DFT results

Formula & Case & Theory & Remark & Result \\
\hline
rearranged form of bare monoclinic HfO2(001), then modified (added HCl: 8.5 per nm²) & recoil ejection of HCl from the surface, HCl launched outward along the normal with 0.1816 eV, all its atoms at one velocity, no covalent anchoring, Cl topmost atom, cell area 1.06 nm², 0 K, one run & r2SCAN molecular dynamics & - & potential energy change at 52.3 fs 0.02 eV; potential energy change at 110.8 fs 0.06 eV \\
clean Si$_{0.5}$Ge$_{0.5}$(100)-p(2×2) surface with buckled dimers & one impact of a neutral 15 eV Ar atom, incident along the normal, aimed at a point 0.1 Å from the highest atom, which is Ge, on a line that passes 0.09 Å from Ge at the top and 1.84 Å from Ge 1.7 Å below the top, slab at 0 K, depths below the host's highest atom, negative above it & r2SCAN molecular dynamics & one trajectory, not a mean & potential energy change at 1.3 fs 0.00 eV; potential energy change at 8.9 fs 0.12 eV; potential energy change at 16.7 fs 0.87 eV; potential energy change at 24.8 fs 4.01 eV; potential energy change at 32.9 fs 9.41 eV; potential energy change at 46.9 fs 2.37 eV \\
isolated h-BN monolayer & recoil ejection of B from the surface, θ = 50° from the outward normal, φ random over open azimuths, highest atom B with 3 B-N surface bonds, E$_{R}$ = 20.46 eV, 4.06 nm² cell, T = 0 K, one trajectory & r2SCAN molecular dynamics & - & potential energy change at 4.53 fs 6.20 eV; potential energy change at 8.9 fs 10.10 eV; potential energy change at 15.17 fs 13.56 eV; potential energy change at 21.81 fs 14.75 eV; potential energy change at 32.14 fs 16.35 eV; potential energy change at 49.56 fs 17.50 eV \\
fluorinated α-Al2O3(0001), with 5.1 terminal F and 5.1 bridging F per nm² & recoil ejection of AlF from the surface, kick along the outward normal to the group AlF as a whole with ligands that it shared with its neighbours, which has 5 Al-O and 2 F-Al bonds to the surface and whose Al lies 3.24 Å below the highest atom, 1.37 nm² cell at 0 K, one trajectory after a recoil of 33.07 eV & r2SCAN molecular dynamics & - & potential energy change at 37.67 fs 12.45 eV; potential energy change at 44.59 fs 15.11 eV; potential energy change at 53.11 fs 16.62 eV; potential energy change at 64.49 fs 16.52 eV; potential energy change at 78.71 fs 15.84 eV; potential energy change at 97.52 fs 20.40 eV \\